{"formula": "dissociative ionization of gaseous Se(SiH3) by electron impact yielding Se⁺ + SiH3 + 2 e⁻", "xc": "ωB97M-V//ωB97X-D3(BJ)", "remark": "not checked against measurements", "thermochemical threshold energy at 0 K [eV]": 12.90}
{"formula": "gas-phase DEA pathway from CrO2Cl(NH2) to the fragment anion NH2⁻ and its neutral counterpart CrO2Cl", "xc": "r2SCAN-D4//ωB97X-D3(BJ)", "remark": "not checked against measurements; the double hybrid and the other functionals disagree", "thermochemical threshold energy at 0 K [eV]": 2.63}